Formula	Symmetry	Case	Functional	Remark	Result
cubic boron nitride	-	hydrogen in an interstitial position, total magnetic moment 0 μB for q = +1 and 1 μB for q = 0	DFT-r2SCAN	this method missed its lab check	(0/+1) defect level above the top of the valence band 3.24 eV; donor ionization energy (0/+1) 1.75 eV
TaSi2 (tantalum disilicide)	P6222	phosphorus in an interstitial position, PH3 and H2 partial pressures of 1 bar each, compound formation neglected	PBEsol on rescaled r²SCAN geometries	not checked against measurements	common logarithm of the equilibrium P-to-host atom ratio in solid solution at 100 °C -51.6; common logarithm of the equilibrium P-to-host atom ratio in solid solution at 400 °C -28.5; common logarithm of the equilibrium P-to-host atom ratio in solid solution at 800 °C -17.7